Calculated properties

formula & symmetry & method & DOS near E$_{F}$ (about ±0.4 eV) [states/eV per atom] & largest local spin magnetic moment μ$_{spin}$ [μB] \\
\hline
Mn-Co-Ga-Sn compound Mn$_{3}$Co$_{6}$Ga$_{2}$Sn & P$\bar{3}$m1 & PBEsol & 0.551 & 2.853 \\
Mn-Au-Zn compound Mn$_{2}$AuZn & P4/mmm & PBEsol & 0.674 & 3.423 \\